DFT results

| Compound | Case | Method | Remark | Result |
|---|---|---|---|---|
| gas-phase dissociative electron attachment e⁻ + InMe2(NEt2) → InMe2 + NEt2⁻ | - | B2GP-PLYP-D3(BJ)//ωB97X-D3(BJ) | not checked against measurements | reaction threshold energy from thermochemistry at 0 K 2.05 eV |
| HfCl4 adsorbed on a bare anatase TiO2(101) slab | coverage 0.86 per nm², intact | r2SCAN+rVV10 | not checked against measurements | energy of adsorption, negative when adsorption is favorable -2.64 eV |
| MnOF → MnO + F (gas phase) | - | CCSD(T)//ωB97X-D3(BJ) | not checked against measurements | dissociation energy at 0 K 4.88 eV |
| (0001) surface of β-Si3N4 terminated by Cl (6.0 nm⁻²) and NH (6.0 nm⁻²) | etch step (*N)2(*NH)SiCl + HF(g) + HF(g) → (*N)2(*NH)SiF + HCl(g) + HF(g) (HF replacing Cl, with a second HF as the proton's relay), 1.50 nm² cell | r2SCAN+rVV10 | so low a frequency is only rough | lower limit of the transition-state imaginary vibrational frequency 160 cm-1 |
| amorphous multicomponent oxide with In, Ga and Zn cations in a mole ratio of 2:1:1 | In atom (bonded to 5 O; to 6 O without the defect; 3.39 Å from the defect) at an O vacancy (charge 0; the missing O was bonded to 3 In and 1 Ga; nearest metals In at 1.8 Å, Ga at 1.9 Å, In at 2.6 Å, In at 3.4 Å and In at 3.6 Å) | LAK on r2SCAN geometries | such values missed their lab check, which had only other elements; a learned potential made the glass | ¹¹⁵In NMR quadrupolar coupling parameter C_Q -303 MHz |
| bare (0001) face of ruthenium | reaction Ru(acac)2(CO)2 → Ru(acac)(CO)2* + acac* (Ru(acac)2(CO)2 = bis(acetylacetonato)dicarbonylruthenium), 1.57 nm² cell | RPBE//r2SCAN+rVV10 | not checked against measurements | reaction energy to the adsorbed products relative to the separated reactants (annealed surface) -0.01 eV |
| elementary step *Mo(N(CH3)2)3 → *Mo(N(CH3)2)2 + *N(CH3)2 over the Si-terminated Mo3Si (110) facet | - | harmonic transition-state theory on RPBE//rev-vdW-DF2 | - | log10(k1/s⁻¹), forward step, T = 200 °C 10.1; log10(k1/s⁻¹), forward step, T = 300 °C 10.7; log10(k1/s⁻¹), forward step, T = 400 °C 11.1; log10 of the reverse rate constant in s⁻¹ at 300 °C, per site at unit coverages 7.0 |
| the aqueous cleavage of the Si-O bond of Si(OSiH3)2(OH)-OSiH3 (a cluster model of SiO2) by HF with acetic acid | 3 further explicit waters, etchant at 1 mol/L, its parts already together, associative path | PBE0-D3(BJ)/SMD//B3LYP-D4 | this method missed its lab check | Gibbs free energy barrier at 25 °C (largest rise from the reactants or any preceding minimum) 54.5 kJ/mol; log10 of the pseudo-first-order Eyring rate constant per bond in s⁻¹ at 25 °C and 1 mol/L preassociated etchant 3.2 |